r²SCAN+rVV10 predicts that the reaction N-H* + Ti(NMe2)4 → N-Ti(NMe2)3* + HNMe2 (first ligand exchange) on AlN(10-10) surface with one NH<sub>2</sub> bonded to each topmost Al atom and one H to each topmost N atom (0.93 nm² supercell) (remark: other bonds change too) has a d_Ti–N (newly formed bond, final state) of 2.06 Å.